Computed values

crystal	symmetry	system	theory	VBM depth below vacuum [eV]
LaSO	Cmce	(110) surface, 10.7 Å film	GGA-PBEsol	3.54